Simulation summary

(110) RhCoZnAl surface (space group F-43m), 8.2 Å slab
functional: DFT-r2SCAN
workfunction: 4.73 eV

(11-20) SrZn<sub>2</sub> surface (space group P6<sub>3</sub>/mmc), 8.7 Å slab
functional: DFT-r2SCAN
workfunction: 3.22 eV

(001) Mg<sub>4</sub>CuGa surface (space group C2/c), 7.2 Å slab
functional: SG4
workfunction: 3.63 eV

(100) ScAl<sub>2</sub>Si surface (space group I-4m2), 9.7 Å slab
functional: DFT-HSE06
workfunction: 3.86 eV

(10-10) Y<sub>3</sub>Ag<sub>3</sub>Si<sub>2</sub>Ge surface (space group P-62m), 6.0 Å slab
functional: DFT-PBEsol
workfunction: 3.10 eV

(101) Ta<sub>6</sub>Mo surface (space group I4/mmm), 9.6 Å slab
functional: r²SCAN+SOC
workfunction: 3.72 eV

(100) Ti<sub>5</sub>Ge surface (space group Cmmm), 5.8 Å slab
functional: HISS
workfunction: 3.87 eV

(10-10) TaNbW<sub>4</sub> surface (space group P-3m1), 11.7 Å slab
functional: SOGGA
workfunction: 4.22 eV

Ag<sub>4</sub>SnSe<sub>5</sub>, slab model of the (001) surface, thickness of about 8 Å, with substitution of the outermost Sn by Zr
functional: SOGGA
workfunction: 5.20 eV

NbRh, (101) film, about 11 Å thick, with V for the outermost Nb
functional: DFT-PBEsol
remark: doubtful: the cells may differ in a second way, such as a distortion that only some of them made, so their differences needn't come from the stated change
workfunction: 4.54 eV

(100) Hf<sub>2</sub>Nb<sub>2</sub>CN<sub>2</sub> surface (space group Imm2), 4.4 Å slab
functional: DFT-PBEsol
workfunction: 3.20 eV

Cr4Ru (space group I4/m), (100) surface, 9.6 Å film
functional: DFT-PBEsol
workfunction: 4.38 eV

(010) MgPd<sub>6</sub>Zn<sub>5</sub> surface (space group Cmmm), 18.4 Å slab
functional: DFT-r2SCAN
workfunction: 4.40 eV

Fe5Pt4Pd (space group P4/mmm), (101) surface, 10.6 Å film
functional: DFT (LDA)
workfunction: 4.73 eV

(110) CaMg<sub>2</sub>Ir surface (space group Cmcm), 11.7 Å slab
functional: DFT-HSE06
workfunction: 3.48 eV

Ni3In (space group P63/mmc), (0001) surface, 8.3 Å film
functional: optB88-vdW
workfunction: 4.71 eV